RbK2NpS4 (P2/m); r2SCAN+rVV10; volume: 29.1 Å³ per atom
MnCr3Te8 (R-3m, no. 166); r2SCAN+rVV10; states at the Fermi level: 0.36 per eV per atom